Simulation summary

[RPBE] B at the (20-21)[1-210] symmetric tilt boundary in hexagonal close-packed Ru, solute coverage 1.39 atoms/nm² (remark: the same calculation in r2SCAN missed its lab check): segregation energy from its most stable site in bulk Ru (negative if bound) (most stable site) = -1.45 eV